First-principles data

Q: What does GGA-PBE give for B6 Cr2 Ho1 [Immm]?
A: The ρ is 6.75 g/cc, the energy relative to competing phases is 21 meV/atom and the DOS at the Fermi level is 0.46 per eV per atom.

Task: estimate the r²SCAN+rVV10 result for rucklidgeite (PbBi2Te4) [R-3m].
Answer: ρ 7.78 g/cc, energy relative to competing phases -2 meV/atom and E$_{coh}$ per atom 2.94 eV/atom
In the lab, it shows a density of 7.93 g/cm³ (trigonal, X-ray density).

Q: What does r²SCAN give for Hf3 N6 Nb2 [P4/mmm]?
A: The ρ is 10.23 g/cc, the energy relative to competing phases is 179 meV/atom and the DOS at the Fermi level is 0.32 per eV per atom.

Q: What does GGA-PBE give for Li3 Sn1 [Fm$\bar{3}$m]?
A: The ρ is 3.26 g/cc, the energy relative to competing phases is 4 meV/atom, the E$_{coh}$ per atom is 2.39 eV/atom and the DOS at the Fermi level is 0.33 per eV per atom.

Task: estimate the r²SCAN result for Ta$_4$AlC$_3$ MAX phase.
Answer: ρ 12.76 g/cc, energy relative to competing phases 2 meV/atom and DOS at the Fermi level 0.35 per eV per atom
Experimentally, it has a density of 12.92 g/cm³ (α, theoretical density from lattice parameters).

Q: What does r²SCAN+rVV10 give for Mg1 Na6 O16 S4 [P2$_1$/c]?
A: The ρ is 2.80 g/cc, the energy relative to competing phases is -11 meV/atom and the E$_{coh}$ per atom is 4.52 eV/atom.
As measured, Mg1 Na6 O16 S4 (P21/c) has a density of 2.69 g/cm³ (vanthoffite).

Q: What does r²SCAN+U give for Ca3Cu2Mn3O12 [P1]?
A: The ρ is 4.31 g/cc and the energy relative to competing phases is 91 meV/atom.

Task: estimate the r²SCAN+rVV10 result for Cl12 Fe2 Mn3 [R$\bar{3}$].
Answer: ρ 3.26 g/cc and E$_{coh}$ per atom 3.51 eV/atom